Within r2SCAN0, Cs2SiF6 (space group Fm-3m) is found to have a magnetic moment of 0.00 Bohr magnetons per atom.
Li4I3Br (space group I-42m) was studied in r2SCAN+rVV10, where its magnetic moment equals 0.00 Bohr magnetons per atom.
Within r2SCAN, Ca3Mn2N2F4 (space group Immm) is found to have a magnetic moment of 0.00 Bohr magnetons per atom.
Sr3LaP3 (space group R3c) was studied in r2SCAN, where its magnetic moment equals 0.00 Bohr magnetons per atom.
Cs2AgTaSe4 (space group Imm2) was studied in r2SCAN+rVV10, where its magnetic moment equals 0.00 Bohr magnetons per atom.
Within r2SCAN+rVV10, Sr2ThO4 (space group I4/mmm) is found to have a magnetic moment of 0.00 Bohr magnetons per atom.
Sr2CaIr3 (space group P63/mmc) was studied in r2SCAN, where its magnetic moment equals 0.00 Bohr magnetons per atom.
Sr2GaOsO6 (space group Cmmm) was studied in r2SCAN, where its magnetic moment equals 0.00 Bohr magnetons per atom.
Fe3O4 (space group Imma) was studied in r2SCAN, where its magnetic moment equals 0.57 Bohr magnetons per atom. Measurements on Fe3O4 (magnetite) find a saturation moment per atom of 0.586 μB (saturation moment per formula unit, 0 K).
AgNiF3 (space group Pnma) was studied in r2SCAN+U, where its magnetic moment equals 0.00 Bohr magnetons per atom.
Within r2SCAN, Sr2Sn (space group Fm-3m) is found to have a magnetic moment of 0.00 Bohr magnetons per atom.
Within r2SCAN+rVV10, Rb3K3Ag2O2 (space group R-3m) is found to have a magnetic moment of 0.00 Bohr magnetons per atom.
V2WCl7 (space group C2/m) was studied in r2SCAN+U+rVV10, where its magnetic moment equals 0.00 Bohr magnetons per atom.
VPSe3 (space group C2/m) was studied in r2SCAN, where its magnetic moment equals 0.00 Bohr magnetons per atom.
SiHF3 (space group C2/m) was studied in r2SCAN+D4, where its magnetic moment equals 0.00 Bohr magnetons per atom.
Within r2SCAN, Sr2Mn2NiAs2O2 (space group I4/mmm) is found to have a magnetic moment of 0.00 Bohr magnetons per atom.
Within PBE, Na2NbF6 (space group P42/mnm) is found to have a magnetic moment of 0.11 Bohr magnetons per atom.
Within r2SCAN+U+rVV10, FeOBr (space group Pca21) is found to have a magnetic moment of 0.00 Bohr magnetons per atom.
Co4NiPt (space group P21/m) was studied in r2SCAN, where its magnetic moment equals 1.44 Bohr magnetons per atom.
Within PBE, A15 V3Sb (space group Pm-3n) is found to have a magnetic moment of 0.00 Bohr magnetons per atom.
Within r2SCAN, CsTaS3 (space group Cmc21) is found to have a magnetic moment of 0.00 Bohr magnetons per atom.
LaMnGeF (space group P4/nmm) was studied in r2SCAN+rVV10, where its magnetic moment equals 0.00 Bohr magnetons per atom.
RbFeO2 (space group P63/mmc) was studied in r2SCAN, where its magnetic moment equals 0.00 Bohr magnetons per atom.
Within r2SCAN+rVV10, RbIn3S5 (space group P2/m) is found to have a magnetic moment of 0.00 Bohr magnetons per atom.